{"formula": "orthorhombic InNaSb₃As", "sg": "#62", "case": "temperature: 300, bands: hse06, carriers: electrons, doping: 19", "xc": "AMSET without the carriers' screening of phonons (r2SCAN's bands fitted to HSE06's, with spin-orbit coupling)", "mobility of electrons at 300 K by AMSET [cm²/(V s)]": 77, "mobility of electrons at 300 K by AMSET along the second-best axis [cm²/(V s)]": 79, "share of polar phonons in the pure crystal's scattering of electrons at 300 K [%]": 94, "rate at which polar phonons scatter electrons in the pure crystal at 300 K [per ps]": 49.2, "mobility with 10¹⁹ electrons per cm³ at 300 K by AMSET [cm²/(V s)]": 60, "conductivity with 10¹⁹ electrons per cm³ at 300 K by AMSET [S/cm]": 97}
{"formula": "tetragonal IrRh₈Ru₂V", "sg": "#139", "xc": "r2SCAN", "bulk modulus [GPa]": 293}
{"formula": "trigonal Zn₂CuTe₂I", "sg": "#156", "xc": "r2SCAN", "shear modulus [GPa]": 22, "Young's modulus [GPa]": 56}
{"formula": "orthorhombic SnZrO₄", "sg": "#65", "case": "temperature: 300", "xc": "r2SCAN", "lattice thermal conductivity in its best direction at 300 K by the Boltzmann equation in r2SCAN [W/(m K)]": 39.33, "mean lattice thermal conductivity with one isotope of each element at 300 K by the Boltzmann equation in r2SCAN [W/(m K)]": 30.30, "share of the heat-carrying phonons' scattering that is by four-phonon collisions at 300 K by the Boltzmann equation in r2SCAN [%]": 3.8, "free path beyond which half of the heat is carried at 300 K by the Boltzmann equation in r2SCAN [nm]": 64.1, "lattice thermal conductivity along a at 300 K by the Boltzmann equation in r2SCAN [W/(m K)]": 25.35, "lattice thermal conductivity along b at 300 K by the Boltzmann equation in r2SCAN [W/(m K)]": 23.66}
{"formula": "triclinic CoFe₂P₆", "sg": "#2", "xc": "HSE06", "theoretical least direct gap [eV]": 1.53}
{"formula": "BaCu", "sg": "P63/mmc", "case": "spin-orbit: if heavy", "xc": "isotropic Eliashberg theory in r2SCAN", "superconducting temperature by isotropic Eliashberg theory in r2SCAN, with any correction for spin-orbit coupling [K]": 0.0}
{"formula": "ZnSbAsO4", "sg": "Pbam", "xc": "r2SCAN+rVV10", "volume [Å³ per atom]": 14}
{"formula": "orthorhombic-II ZrO₂(0 1 0) slab", "xc": "r2SCAN", "surface energy [J/m²]": 1.4, "lab value": "ZrO2 (amorphous): mean surface energy = 0.7 J/m² (surface enthalpy, derived from experimental data)"}
{"formula": "CuPd3O4", "sg": "Pmna", "xc": "r2SCAN+U with the gap of HSE06, with independent particles", "film's extinction coefficient k at 365 nm": 1.00, "film's refractive index n at 365 nm": 3.67}
{"formula": "tetragonal CsHTe", "sg": "#87", "xc": "r2SCAN+rVV10", "formation energy [eV per atom]": -0.7}
{"formula": "orthorhombic Sn₂CdHgCs₄(0 1 0) slab", "sg": "#51", "xc": "r2SCAN+rVV10", "surface energy [J/m²]": 0.2}
{"formula": "Nb4N5", "sg": "I4/m", "xc": "r2SCAN", "density [g/cm³]": 7.24, "cohesive energy [eV/atom]": 6.75, "states at Fermi level [per eV per atom]": 0.197}
{"formula": "HfZrSi", "sg": "Fmmm", "case": "spin-orbit: if heavy", "xc": "Ziman's formula (on r2SCAN's electron-phonon coupling, with PBEsol's spin-orbit correction)", "rise of the phonon-limited resistivity with temperature at 300 K in r2SCAN, with any correction for spin-orbit coupling [% per K]": 0.374}
{"formula": "monoclinic AlFeBi₂O₆", "sg": "#7", "xc": "r2SCAN+U", "density [g/cm³]": 8.34}
{"formula": "triclinic TiBi₈F₆(1 0 1) slab", "sg": "#1", "xc": "r2SCAN", "remark": "perhaps lowered by a distortion", "surface energy [J/m²]": 0.1}
{"formula": "tetragonal GaInTl₂Te₄", "sg": "#132", "xc": "Boltzmann equation in r2SCAN+rVV10", "share of the lattice thermal conductivity that is tunnelling between modes at 300 K by the Boltzmann equation in r2SCAN [%]": 16.31, "ratio of the best direction's lattice thermal conductivity to the worst's at 300 K by the Boltzmann equation in r2SCAN": 3.70, "lattice thermal conductivity in its worst direction at 300 K by the Boltzmann equation in r2SCAN [W/(m K)]": 0.29, "mean width of the phonons, as a share of their frequency, at 300 K by the Boltzmann equation in r2SCAN [%]": 7.37, "mean lattice thermal conductivity at 300 K by the Boltzmann equation in r2SCAN [W/(m K)]": 0.55}